DFT results

| Crystal | Symmetry | System | Functional | Remark | Result |
|---|---|---|---|---|---|
| SnCd4Se5 | #82 | - | r2SCAN | - | formation energy -0.62 eV per atom |
| CdHg4Zn3Te8 | #156 | - | Stillinger-Weber (force field) | without LO-TO splitting | highest zone-center phonon frequency 268 cm⁻¹ |
| HgPbF6 | R-3 | - | vdW-DF2 | - | volume 16.9 Å³ per atom |
| Mn3ZnC | #221 | (110)-plane biaxial strain: +1.2% | PBEsol | without LO-TO splitting | highest zone-center phonon frequency 753 cm⁻¹ |
| Cu3Ir4Ga2 | #164 | - | MACE-MPA-0 (machine-learned potential) | - | elastic constant C44 59.27 GPa; Poisson's ratio (Hill average) 0.371; longitudinal speed of sound in a polycrystal 4.496 km/s; transverse speed of sound in a polycrystal 2.038 km/s; elastic Debye temperature 286.8 K |
| Ba2Ag | I4/mmm | - | PBEsol | - | elastic Debye temperature 135.4 K |
| MgLaNO | #26 | - | HSE06 | - | volume 16.4 Å³ per atom |
| NaAlS2 | #119 | - | HSE06 | - | volume 20.3 Å³ per atom |
| NaAlSe2 | C2 | +2.4% uniaxial strain along [010], other dimensions held | HSE06 | - | computed smallest direct gap 3.746 eV |
| Ir (iridium) | #166 | - | r2SCAN | without LO-TO splitting | highest zone-center phonon frequency 191 cm⁻¹ |
| Sc4Zr2Pd5Pt | #12 | - | PET-OMat-S (machine-learned potential) | - | formation energy -0.84 eV per atom |
| NbNi4 | #87 | - | r2SCAN | - | formation energy -0.17 eV per atom |